DFT-PBEsol predicts that tetragonal CrPt9Ti2 (P4/mmm) has a mean density of states in a window of roughly ±0.4 eV centred on EF of 0.712 states/eV per atom, a spin polarization near EF of 44.87 % and a largest single-site spin moment (m_max) of 3.090 μB.
DFT-r2SCAN gives tetragonal Ba3GaO5 (I4/mcm) a mean density of states in a window of roughly ±0.4 eV centred on EF of 1.034 states/eV per atom.